Computed values

With DFT-r2SCAN, we obtain for a free-standing (001) slab, 3.08 nm thick, of diplatinum silicide (I4/mmm) (21 atomic layers, both faces Si-terminated, 300 K, current along [010], by projection on atomic spheres) a proportion of the total ballistic conductance G_bal in atomic plane 7 from the top (a plane of silicon) of 0.9 %, a proportion of the total ballistic conductance G_bal in atomic plane 8 from the top (a plane of platinum) of 9.3 %, a proportion of the total ballistic conductance G_bal in atomic plane 9 from the top (a plane of silicon) of 1.0 %, a proportion of the total ballistic conductance G_bal in atomic plane 10 from the top (a plane of platinum) of 9.0 % and a proportion of the total ballistic conductance G_bal in atomic plane 11 from the top (a plane of silicon) of 0.9 %.
With DFT-r2SCAN, we obtain for a free-standing (100) slab, 3.9 nm thick, of PtAl (P213) (32 atomic layers, both faces Al/Pt-terminated and cut 0.92 Å above the next Al/Pt layer, 300 K, current along the more conductive in-plane <100> axis, by projection on atomic spheres) a ballistic conductance projected onto layer 31 from the top (Al + Pt), normalized to the total of 6.9 % and a ballistic conductance projected onto layer 32 from the top (Al + Pt), normalized to the total of 6.5 %.
Calculations on a free-standing (01-12) slab, 0.21 nm thick, of Pt2Al3 (P-3m1) (3 atomic layers, 300 K, current along [2-1-10], by projection on atomic spheres) with DFT-r2SCAN yield a proportion of the total ballistic conductance G_bal in atomic plane 1 from the top (a plane of aluminum) of 9.7 % and a ballistic conductance projected onto layer 2 from the top (Al + Pt), normalized to the total of 80.7 %.
With DFT-r2SCAN, we obtain for a free-standing 0.42 nm thick (10-10) film of Ni2Al3 (P-3m1) (4 atomic layers, both faces Al-terminated, 300 K, current along [1-210], by projection on atomic spheres) (remark: very sensitive to the Fermi level) a proportion of the total ballistic conductance G_bal in atomic plane 1 from the top (a plane of aluminum) of 12.0 % and a ballistic conductance projected onto layer 2 from the top (Al + Ni), normalized to the total of 38.0 %.
Calculations on a free-standing (110) slab, 0.72 nm thick, of ScAl (Pm-3m) (3 atomic layers, 300 K, current along [001], by projection on atomic spheres) with DFT-r2SCAN yield a ballistic conductance projected onto layer 1 from the top (Al + Sc), normalized to the total of 33.8 % and a ballistic conductance projected onto layer 2 from the top (Al + Sc), normalized to the total of 32.4 %.
With DFT-r2SCAN, we obtain for a free-standing (001) slab, 2.34 nm thick, of tantalum arsenide (I41md) (16 atomic layers, unlike faces with the top one Ta-terminated, 300 K, current along the less conductive in-plane <100> axis, by projection on atomic spheres) (remark: a lower magnetic state may have been missed; the relaxation wasn't fully converged; magnetic here, unlike the bulk, perhaps spuriously) a proportion of the total ballistic conductance G_bal in atomic plane 13 from the top (a plane of tantalum) of 6.9 %, a proportion of the total ballistic conductance G_bal in atomic plane 14 from the top (a plane of arsenic) of 1.9 %, a proportion of the total ballistic conductance G_bal in atomic plane 15 from the top (a plane of tantalum) of 8.0 % and a proportion of the total ballistic conductance G_bal in atomic plane 16 from the top (a plane of arsenic) of 10.1 %.
Calculations on a free-standing (001) slab, 1.11 nm thick, of nickel monosilicide (Pnma) (16 atomic layers, both faces Si-terminated and cut 0.59 Å above the next Ni layer, with 5.9 H atoms/nm² adsorbed in an ordered layer on the top face, 300 K, current along [010], by projection on atomic spheres) with DFT-r2SCAN yield a ballistic conductance fraction on the H adatoms of 0.3 %, a proportion of the total ballistic conductance G_bal in atomic plane 1 from the top (a plane of silicon) of 2.7 %, a proportion of the total ballistic conductance G_bal in atomic plane 2 from the top (a plane of nickel) of 11.4 %, a proportion of the total ballistic conductance G_bal in atomic plane 3 from the top (a plane of nickel) of 7.4 %, a proportion of the total ballistic conductance G_bal in atomic plane 4 from the top (a plane of silicon) of 1.9 % and a proportion of the total ballistic conductance G_bal in atomic plane 5 from the top (a plane of silicon) of 2.2 %.
With DFT-r2SCAN, we obtain for a free-standing (10-11) slab, 1.13 nm thick, of tantalum disilicide (P6222) (29 atomic layers, both faces Si-terminated and cut 0.67 Å above the next Si layer, 300 K, current along [1-210], by projection on atomic spheres) a proportion of the total ballistic conductance G_bal in atomic plane 13 from the top (a plane of silicon) of 0.8 %, a proportion of the total ballistic conductance G_bal in atomic plane 14 from the top (a plane of tantalum) of 8.1 %, a proportion of the total ballistic conductance G_bal in atomic plane 15 from the top (a plane of tantalum) of 7.0 %, a proportion of the total ballistic conductance G_bal in atomic plane 16 from the top (a plane of tantalum) of 7.8 %, a proportion of the total ballistic conductance G_bal in atomic plane 17 from the top (a plane of silicon) of 1.0 % and a proportion of the total ballistic conductance G_bal in atomic plane 18 from the top (a plane of silicon) of 0.8 %.